Computed values

At the HISS level, interstitial Ru in monoclinic HfO2 (space group P21/c) (net spin 1 μB at charge +3 and 2 μB at charge +2) (remark: a lower electronic state was found; the spin is unsure; the host also self-traps holes; such values missed their lab check) shows a vertical emission energy if radiative (hole capture at charge +2) of 0.74 eV and a vertical photoionization energy (hole release from charge +3) of 4.64 eV.
At the HISS level, Ta at an interstitial site in Si (silicon) (total spin moment of 2 μB in the +1 charge state and 1 μB in the 0 charge state) (remark: the spin is unsure; such values missed their lab check) shows a vertical emission energy if radiative (electron capture at charge +1) of 0.45 eV, a vertical photoionization energy (electron release from charge 0) of 0.63 eV, a vertical emission energy if radiative (hole capture at charge 0) of 0.79 eV and a vertical photoionization energy (hole release from charge +1) of 0.97 eV.
According to DD-r²SCAN, Cd on Si's site in 4H-SiC (space group P63mc) (on the hexagonal site of Si, net spin 1 μB at charge -1 and 0 μB at charge -2) (remark: such values missed their lab check) has a vertical emission energy if radiative (electron capture at charge -1) of 1.57 eV, a vertical photoionization energy (electron release from charge -2) of 2.24 eV, a vertical emission energy if radiative (hole capture at charge -2) of 1.26 eV and a vertical photoionization energy (hole release from charge -1) of 1.93 eV.
According to r2SCAN, a N vacancy in GaN (gallium nitride) (total spin moment of 1 μB in the +2 charge state and 0 μB in the +1 charge state) (remark: one charge is never the lowest (negative U); one charge would lose its carrier to a band; such energies were too low in their lab check) has a vertical emission energy if radiative (electron capture at charge +2) of 1.65 eV and a vertical photoionization energy (hole release from charge +2) of 0.71 eV.
At the r2SCAN level, Se on N's site in beta-Si3N4 (space group P63/m) (on the N site with 3 Si neighbours at a mean 1.73 Å, net spin 1 μB at charge +2 and 0 μB at charge +1, in a metastable form at charge +1) (remark: one charge would lose its carrier to a band; such energies were too low in their lab check) shows a vertical emission energy if radiative (electron capture at charge +2) of 4.40 eV and a vertical photoionization energy (hole release from charge +2) of 0.59 eV.
According to r2SCAN, a native Si interstitial in quartz (silica) (space group P3_221, no. 154) (net magnetization 0 μB (q = +2), 1 μB (q = +1), metastable geometry for q = +2) (remark: such energies were too low in their lab check) has a vertical emission energy if radiative (electron capture at charge +2) of 1.42 eV, a vertical photoionization energy (electron release from charge +1) of 6.11 eV, a vertical emission energy if radiative (hole capture at charge +1) of 0.50 eV and a vertical photoionization energy (hole release from charge +2) of 5.18 eV.